Calculated properties

LDA run on perovskite BaSnO3, (001) film at 0% biaxial strain, space group I4/mcm (remark: not checked against measurements; its symmetry isn't settled) finished: E(strained) − E(stress-free) = 0.1 meV per formula unit, average in-plane stress (tensile positive) = -0.1 GPa
LDA run on Sr₂HfO₄ (Ruddlesden-Popper), epitaxial (001) film, +2% in-plane biaxial strain, P42/ncm symmetry (remark: not checked against measurements) finished: E(strained) − E(stress-free) = 63.1 meV per formula unit, average in-plane stress (tensile positive) = 4.8 GPa
LDA run on perovskite SrTiO3 with 1 Ba for Sr in 4 formula units, (001) film at -2% biaxial strain, space group Cmm2 (remark: not checked against measurements; for one orientation of the dopants) finished: E(strained) − E(stress-free) = 49.8 meV per formula unit, average in-plane stress (tensile positive) = -6.9 GPa
PBEsol run on GdScO₃ in its perovskite form, (001) film, +3% epitaxial strain, Cc phase (remark: not checked against measurements) finished: E(strained) − E(stress-free) = 190.2 meV per formula unit, average in-plane stress (tensile positive) = 4.4 GPa
PBEsol run on rutile TiO2, (101) film at -2% biaxial strain, space group P21/c (remark: not checked against measurements) finished: E(strained) − E(stress-free) = 29.5 meV per formula unit, average in-plane stress (tensile positive) = -7.9 GPa
LDA run on Al-doped rutile TiO₂ with 2 Al replacing Ti and 1 O vacancy per 8 formula units, lowest-energy configuration found, (100) film under +2% biaxial strain, space group P1 (remark: not checked against measurements) finished: E(strained) − E(stress-free) = 21.8 meV per formula unit, average in-plane stress (tensile positive) = 5.8 GPa
PBEsol run on Ga-doped rutile TiO₂ with 2 Ga replacing Ti and 1 O vacancy per 8 formula units, (110) epilayer commensurately strained on MoO₂, most stable atomic arrangement identified, sp. gr. P1 (remark: not checked against measurements; for one orientation of the dopants) finished: E(strained) − E(stress-free) = 173.6 meV per formula unit, average in-plane stress (tensile positive) = -6.1 GPa, in-plane strain imposed via the basal lattice parameter (positive = tensile) = 5.48 %, c-parameter misfit strain imposed on the film plane (+ tensile, − compressive) = -6.56 %
r2SCAN+rVV10 run on Al-doped rutile TiO₂ with 2 Al replacing Ti and 1 O vacancy per 8 formula units, (101) epilayer commensurately strained on IrO₂, most stable atomic arrangement identified, sp. gr. P1 (remark: not checked against measurements) finished: E(strained) − E(stress-free) = 3.5 meV per formula unit, average in-plane stress (tensile positive) = 0.3 GPa, in-plane strain imposed via the basal lattice parameter (positive = tensile) = -1.32 %, c-parameter misfit strain imposed on the film plane (+ tensile, − compressive) = 7.01 %
LDA run on rutile TiO2 with 1 Mg for Ti and 1 O vacancy in 8 formula units, lowest arrangement found, (110) film clamped to the lattice of SnO2, space group P1 (remark: not checked against measurements; for one orientation of the dopants) finished: E(strained) − E(stress-free) = 216.3 meV per formula unit, average in-plane stress (tensile positive) = 13.5 GPa, in-plane strain imposed via the basal lattice parameter (positive = tensile) = 3.50 %, c-parameter misfit strain imposed on the film plane (+ tensile, − compressive) = 8.13 %
r2SCAN+rVV10 run on Al-doped rutile TiO₂ with 2 Al replacing Ti and 1 O vacancy per 16 formula units, epitaxial (100) film at a biaxial strain of -2%, most stable of the arrangements tested, Cm phase (remark: not checked against measurements; the rutile cell can't hold a distortion that may lower it) finished: E(strained) − E(stress-free) = 24.7 meV per formula unit, average in-plane stress (tensile positive) = -6.5 GPa
r2SCAN+rVV10 run on Ruddlesden-Popper Sr3Ti2O7, (001) film at -2% biaxial strain, space group Ccce (remark: not checked against measurements) finished: E(strained) − E(stress-free) = 130.8 meV per formula unit, average in-plane stress (tensile positive) = -6.7 GPa
r2SCAN+rVV10 run on Si-doped anatase TiO₂ (1 Si replacing Ti per 8 f.u.), epitaxial (101) film, 0% in-plane biaxial strain, P4̄2m symmetry (remark: not checked against measurements) finished: E(strained) − E(stress-free) = 0.0 meV per formula unit, average in-plane stress (tensile positive) = 0.0 GPa
PBEsol run on Sr₂ZrO₄ (Ruddlesden-Popper), -2% biaxially strained (001) film, orthorhombic Pbca (remark: not checked against measurements) finished: E(strained) − E(stress-free) = 19.0 meV per formula unit, average in-plane stress (tensile positive) = -1.5 GPa
r2SCAN+rVV10 run on TiO₂ in its rutile form, epitaxial (001) film with 25% of the strain needed to match RuO₂, P42/mnm symmetry (remark: not checked against measurements) finished: E(strained) − E(stress-free) = 3.1 meV per formula unit, average in-plane stress (tensile positive) = -2.6 GPa, epitaxial strain (biaxial, positive if tensile) = -0.64 %
LDA run on TiO₂ in its rutile form, pseudomorphic (111) layer on WO₂, C2/c symmetry (remark: not checked against measurements) finished: E(strained) − E(stress-free) = 110.2 meV per formula unit, average in-plane stress (tensile positive) = 8.7 GPa, in-plane strain imposed via the basal lattice parameter (positive = tensile) = 6.77 %, c-parameter misfit strain imposed on the film plane (+ tensile, − compressive) = -5.62 %
LDA run on BaTiO₃ in its perovskite form, pseudomorphic (111) layer on SrRuO₃, R3m symmetry (remark: not checked against measurements) finished: E(strained) − E(stress-free) = 63.9 meV per formula unit, average in-plane stress (tensile positive) = -8.5 GPa, epitaxial strain (biaxial, positive if tensile) = -2.12 %
PBEsol run on rutile-phase TiO₂ with 1 substitutional Zr on the Ti sublattice per 8-formula-unit supercell, (110) film at -2% biaxial strain, space group Imm2 (remark: not checked against measurements; for one orientation of the dopants) finished: E(strained) − E(stress-free) = 35.8 meV per formula unit, average in-plane stress (tensile positive) = -9.7 GPa
PBEsol run on Hf-doped SrTiO₃ perovskite (1 Hf replacing Ti per 4 f.u.), epitaxial (111) film, 0% in-plane biaxial strain, P1 symmetry (remark: not checked against measurements; for one orientation of the dopants) finished: E(strained) − E(stress-free) = 0.8 meV per formula unit, average in-plane stress (tensile positive) = 0.1 GPa
PBEsol run on rock-salt MgO with 4 Be for Mg in 16 formula units, one quasi-random cell, (111) film at +2% biaxial strain, space group P1 (remark: not checked against measurements; for one orientation of the dopants) finished: E(strained) − E(stress-free) = 13.4 meV per formula unit, average in-plane stress (tensile positive) = 5.7 GPa
LDA run on perovskite CaTiO3, (110) film at +2% biaxial strain, space group Pna21 (remark: not checked against measurements) finished: E(strained) − E(stress-free) = 31.1 meV per formula unit, average in-plane stress (tensile positive) = 4.8 GPa
LDA run on Ba₃Hf₂O₇ (Ruddlesden-Popper), epitaxial (001) film, 0% in-plane biaxial strain, I4/mmm symmetry (remark: not checked against measurements) finished: E(strained) − E(stress-free) = 0.0 meV per formula unit, average in-plane stress (tensile positive) = 0.0 GPa
LDA run on CaTiO₃ in its perovskite form, (001) film clamped to the lattice of SrMoO3, space group Pmn21 (remark: not checked against measurements) finished: E(strained) − E(stress-free) = 161.0 meV per formula unit, average in-plane stress (tensile positive) = 9.8 GPa, epitaxial strain (biaxial, positive if tensile) = 4.04 %
PBEsol run on SrSnO₃ in its perovskite form, epitaxial (110) film, 0% in-plane biaxial strain, P1̄ symmetry (remark: not checked against measurements; functionals give different space groups) finished: E(strained) − E(stress-free) = 0.2 meV per formula unit, average in-plane stress (tensile positive) = 0.0 GPa
r2SCAN+rVV10 run on perovskite SrTiO3, (001) film clamped to the lattice of SrNbO3, space group Ima2 (remark: not checked against measurements) finished: E(strained) − E(stress-free) = 78.8 meV per formula unit, average in-plane stress (tensile positive) = 6.1 GPa, epitaxial strain (biaxial, positive if tensile) = 3.13 %
PBEsol run on Mg-doped rutile TiO₂ with 1 Mg replacing Ti and 1 O vacancy per 8 formula units, lowest-energy configuration found, (110) film under +2% biaxial strain, space group P1 (remark: not checked against measurements; for one orientation of the dopants) finished: E(strained) − E(stress-free) = 27.9 meV per formula unit, average in-plane stress (tensile positive) = 6.2 GPa
PBEsol run on NaCl-type MgO with 2 Be substituted for Mg per 16 formula units, single SQS, (001) film under -2% biaxial strain, space group P1 (remark: not checked against measurements) finished: E(strained) − E(stress-free) = 12.7 meV per formula unit, average in-plane stress (tensile positive) = -5.8 GPa
PBEsol run on TiO₂ in its rutile form, pseudomorphic (001) layer on RhO₂, P42/mnm symmetry (remark: not checked against measurements) finished: E(strained) − E(stress-free) = 54.9 meV per formula unit, average in-plane stress (tensile positive) = -10.8 GPa, epitaxial strain (biaxial, positive if tensile) = -2.74 %
LDA run on (Al, F) co-doped rutile TiO₂ with 1 Al replacing Ti and 1 F replacing O in 8 formula units, epitaxial (110) film at a biaxial strain of -2%, most stable of the arrangements tested, Cm phase (remark: not checked against measurements) finished: E(strained) − E(stress-free) = 46.5 meV per formula unit, average in-plane stress (tensile positive) = -12.8 GPa
r2SCAN+rVV10 run on TiO₂ in its rutile form, (110) film strained 50% of the way to the lattice of MoO2, space group Imma (remark: not checked against measurements) finished: E(strained) − E(stress-free) = 46.2 meV per formula unit, average in-plane stress (tensile positive) = -2.7 GPa, in-plane strain imposed via the basal lattice parameter (positive = tensile) = 2.88 %, c-parameter misfit strain imposed on the film plane (+ tensile, − compressive) = -2.88 %
r2SCAN+rVV10 run on Ca-doped SrTiO₃ perovskite (4 Ca replacing Sr per 8 f.u.), one quasi-random cell, (001) film at +2% biaxial strain, space group Pm (remark: not checked against measurements; the perovskite cell's tilts and polarity may come from its cation order; for one orientation of the dopants) finished: E(strained) − E(stress-free) = 28.3 meV per formula unit
PBEsol run on NaCl-type MgO with 1 Be substituted for Mg per 16 formula units, (001) film, +1% epitaxial strain, Cm phase (remark: not checked against measurements) finished: E(strained) − E(stress-free) = 3.2 meV per formula unit, average in-plane stress (tensile positive) = 2.7 GPa
PBEsol run on CaTiO₃ in its perovskite form, (110) film clamped to the lattice of SrRuO3, space group Pna21 (remark: not checked against measurements) finished: E(strained) − E(stress-free) = 43.2 meV per formula unit, average in-plane stress (tensile positive) = 5.3 GPa, epitaxial strain (biaxial, positive if tensile) = 2.53 %